Computed values

According to RPBE on rescaled r2SCAN geometries, a suspended (001)-oriented film, 1.18 nm in thickness, of niobium arsenide (I4_1md, tetragonal) (asymmetric slab of 8 atomic layers, ordered Cl adlayer (8.3 atoms/nm²) on the Nb-terminated top surface) (remark: not checked against measurements) has an adsorption energy per Cl atom (against ½ Cl2, negative if bound, without zero-point energy) of -2.84 eV.

According to PBEsol on rescaled r2SCAN geometries, a suspended (100)-oriented film, 1.02 nm in thickness, of scandium trialuminide (Pm-3m, cubic) (5-atomic-layer slab, Al termination on both surfaces, ordered Cl overlayer adsorbed on the upper one at a coverage of 6 atoms/nm²) (remark: not checked against measurements) has an adsorption energy per Cl atom (against ½ Cl2, negative if bound, without zero-point energy) of -2.32 eV.

According to RPBE on rescaled r2SCAN geometries, a suspended (100)-oriented film, 1.16 nm in thickness, of iridium (Fm-3m, cubic) (thickness: 6 atomic layers, adsorbate: Cl (ordered, top side only), coverage: 6.7 atoms/nm²) (remark: not checked against measurements) has an adsorption energy per Cl atom (against ½ Cl2, negative if bound, without zero-point energy) of -1.57 eV.

At the PBEsol on rescaled r2SCAN geometries level, a suspended (110)-oriented film, 1.05 nm in thickness, of ruthenium aluminide (Pm-3m, cubic) (thickness: 5 atomic layers, adsorbate: Cl (ordered, top side only), coverage: 7.9 atoms/nm²) (remark: not checked against measurements; the adsorbed atoms are so close that they probably repel and overlap) shows an adsorption energy per Cl atom (against ½ Cl2, negative if bound, without zero-point energy) of -1.95 eV.

According to r2SCAN meta-GGA, a suspended (100)-oriented film, 0.64 nm in thickness, of titanium nitride (Fm-3m, cubic) (thickness: 3 atomic layers, adsorbate: Cl (ordered, top side only), coverage: 5.6 atoms/nm²) (remark: not checked against measurements) has an adsorption energy per Cl atom (against ½ Cl2, negative if bound, without zero-point energy) of -2.42 eV.

At the RPBE on rescaled r2SCAN geometries level, a suspended (111)-oriented film, 0.74 nm in thickness, of nickel monoaluminide (Pm-3m, cubic) (9-atomic-layer slab, Al termination on both surfaces, ordered Cl overlayer adsorbed on the upper one at a coverage of 7.1 atoms/nm²) (remark: not checked against measurements) shows an adsorption energy per Cl atom (against ½ Cl2, negative if bound, without zero-point energy) of -2.23 eV.

At the PBEsol on rescaled r2SCAN geometries level, a suspended (10-10)-oriented film, 1.12 nm in thickness, of molybdenum phosphide (P-6m2, hexagonal) (asymmetric slab of 8 atomic layers, ordered Cl adlayer (9.7 atoms/nm²) on the P-terminated top surface) (remark: not checked against measurements; the adsorbed atoms are so close that they probably repel and overlap) shows an adsorption energy per Cl atom (against ½ Cl2, negative if bound, without zero-point energy) of -1.20 eV.

At the RPBE on rescaled r2SCAN geometries level, a free-standing 1.17 nm thick (110) film of Ta (Im-3m) (5 atomic layers, with 6.5 Cl atoms/nm² adsorbed in an ordered layer on the top face) (remark: not checked against measurements) shows an adsorption energy per Cl atom (against ½ Cl2, negative if bound, without zero-point energy) of -2.79 eV.